Simulation summary

- cyclo[C(CH)CHCHCHCH]* on Ir(211): RPBE//rev-vdW-DF2 (remark: the same calculation in rev-vdW-DF2 missed its lab check) formation energy (reference species: CH₄(g), H₂(g)) 6.91 eV
- hydroxylated monoclinic ZrO₂(1̄11) with 4.5 bridging OH nm⁻², tetrakis(dimethylamido)hafnium adsorbed on a full inhibitor layer of trimethoxy(propyl)silane (bound by Si(nPr)(OMe)3 + H* → SiC5H13O2* + CH4O; 2.3 per nm²), less one molecule per cell,, 1.33 nm² cell: r2SCAN+rVV10 (remark: not checked against measurements) E_ads of the molecule (negative = bound) -2.36 eV